{"formula": "TlF", "case": "(010) film, about 9 Å thick, with K for the outermost Tl", "xc": "HSEsol", "calculated minimum vertical band gap [eV]": 4.559}
{"formula": "Bi2Ni3Se2", "sg": "I2_13", "case": "neutral Se vacancy (V_{Se}), 28-atom simulation cell", "xc": "HSE06", "density of states N(E) averaged over approximately EF ± 0.4 eV [states/eV per atom]": 0.268}